Simulation summary

crystal & space group & case & experiment & theory & EA [eV] \\
\hline
TiO2-II & Pbcn & (001) surface, 12.2 Å film & TiO2 (phase not stated): electron affinity = 4.1 eV & DFT-LDA & 4.7 \\